With r²SCAN, we obtain for Ni2Al3 (P-3m1, no. 164) (D5₁₃ structure, uniaxial tension along [0001], all other stress components relaxed) a length of the most stretched Ni–Al bond at 12.5% tensile strain of 2.776 Å, a length of the most stretched Ni–Al bond at 15% tensile strain of 2.848 Å, a length of the most stretched Ni–Al bond at 17.5% tensile strain of 2.921 Å, a length of the most stretched Ni–Al bond at 20% tensile strain of 3.010 Å, a length of the most stretched Ni–Al bond at 22.5% tensile strain of 3.105 Å and a length of the most stretched Ni–Al bond at 25% tensile strain of 3.194 Å.